First-principles data

| formula | space group | system | functional | remark | result |
|---|---|---|---|---|---|
| AgCl6Cs2In double perovskite | - | holes | r²SCAN+SOC | - | thermoelectric power at 900 K and a carrier density of 1e+18 cm⁻³ 744 uV/K; thermoelectric power at 900 K and a carrier density of 1e+19 cm⁻³ 546 uV/K; thermoelectric power at 900 K and a carrier density of 1e+20 cm⁻³ 348 uV/K; thermoelectric power at 900 K and a carrier density of 1e+21 cm⁻³ 148 uV/K |
| BaBi2Sr2 | P-3m1 | electrons as charge carriers | HSE06+SOC | - | thermoelectric power at 600 K and a carrier density of 1e+18 cm⁻³ -450 uV/K; thermoelectric power at 600 K and a carrier density of 1e+19 cm⁻³ -284 uV/K; thermoelectric power at 600 K and a carrier density of 1e+20 cm⁻³ -184 uV/K; thermoelectric power at 600 K and a carrier density of 1e+21 cm⁻³ -82 uV/K |
| Ba2O6SbTl | Fm-3m | - | r²SCAN+SOC | The undoped crystal's own electrons and holes change the coefficient by 10 μV/K or more up to 10¹⁹ per cm³ at 300 K, up to 10²⁰ at 600 K and up to 10²¹ at 900 K, and the second set's often at heavier doping and lower temperature too. Those values, of which some even have their sign reversed, hang on the gap, and on giving electrons and holes the same relaxation time. r2SCAN usually makes a gap too narrow. HSE06 gives these bands a gap of 1.10 eV | σ/τ (undoped, 300 K) 0.059 ×10¹⁸ per Ω m s; σ/τ (undoped, 600 K) 1.2 ×10¹⁸ per Ω m s; σ/τ (undoped, 900 K) 3.5 ×10¹⁸ per Ω m s |
| perovskite LaLuO3 | - | holes | r²SCAN+SOC | - | peak τ-scaled power factor σS²/τ at 300 K 18 ×10¹⁰ W/(m K² s); peak τ-scaled power factor σS²/τ at 600 K 30 ×10¹⁰ W/(m K² s); peak τ-scaled power factor σS²/τ at 900 K 31 ×10¹⁰ W/(m K² s) |
| Li3O4Ta | P2/c | electrons as charge carriers | HSE06+SOC | - | thermoelectric power at 900 K and a carrier density of 1e+18 cm⁻³ -778 uV/K; thermoelectric power at 900 K and a carrier density of 1e+19 cm⁻³ -580 uV/K; thermoelectric power at 900 K and a carrier density of 1e+20 cm⁻³ -383 uV/K; thermoelectric power at 900 K and a carrier density of 1e+21 cm⁻³ -193 uV/K |
| cubic Laves phase Be2Cu | - | - | r²SCAN | - | total e–ph coupling constant 0.17; proportion of the total e-ph coupling strength λ carried by the three lowest-lying branches 19 %; superconducting critical temperature Tc 0.00 K; anisotropic superconducting transition temperature 0.00 K; phonon-enhanced Sommerfeld coefficient 1.2 mJ/(K² mol of formula units); total DOS at the Fermi level (both spins) 0.14 per eV per atom |
| C16H10CdCl2N10S2 | P-1 | - | r²SCAN and r²SCAN+rVV10 | - | clamped-ion dielectric permittivity ε(∞) 2.97; ionic dielectric constant 1.15; index of refraction 1.72; Δn 0.338; sub-bandgap reflectance 0.071; electronic dipole polarizability 48.2 Å³ per formula unit |
| 2H-YCuO2 | P63/mmc | at 300 K | r²SCAN | - | third-order force as a percentage of the second-order force for classical thermal displacements 19; percent of heat-carrying phonon scattering due to four-phonon processes 13; off-diagonal contribution to lattice thermal conductivity in percent 1 |